{"compound": "[Sn(NO3)(OH)3(H2O)2](aq)", "system": "octahedral, singlet, ligand bound by 1 O; ligand, in any protonation state: nitrate", "method": "B3LYP-D4/C-PCM with 12 explicit outer waters", "Sn–O(ligand) distance (mean) [Å]": 2.239, "average Sn–OH bond length [Å]": 2.028, "average Sn–OH₂ bond length [Å]": 2.150, "number of solute–outer water hydrogen bonds with the solute as donor": 6, "hydrogen-bond number NHB (donor: outer waters, acceptor: solute)": 6}
{"compound": "aqueous species Sn(H3SiO4)(OH)5²⁻", "system": "octahedral, singlet, ligand bound by 1 O, protonated at O ×3; ligand, in any protonation state: silicate", "method": "B3LYP-D4/C-PCM with 12 explicit outer waters", "Sn–O(ligand) distance (mean) [Å]": 2.087, "average Sn–OH bond length [Å]": 2.092, "number of solute–outer water hydrogen bonds with the solute as donor": 6, "hydrogen-bond number NHB (donor: outer waters, acceptor: solute)": 11}